compound & case & theory & remark & ε_vert(0 → -1) − E_VBM of 4H-SiC [eV] & lattice relaxation energy following the vertical 0 → -1 transition [eV] & ε_vert(-1 → 0) − E_VBM of 4H-SiC [eV] & lattice relaxation energy following the vertical -1 → 0 transition [eV] & total mass-weighted displacement, 0/-1 [amu^½ Å] \\
\hline
interstitial C close to the interfaces between SiO2 and both polar basal faces of 4H-SiC (model 3) & 4H-SiC (000-1) C-face/SiO2, interface 2, 5.4 Å into the 4H-SiC, charge +2 bonded to 1 C and 2 Si, charge -2 bonded to 4 Si & hybrid DFT (HSE06) & one site in one model; this method missed its lab check; includes rebonding & 3.21 & 0.54 & 1.87 & 0.79 & 2.1 \\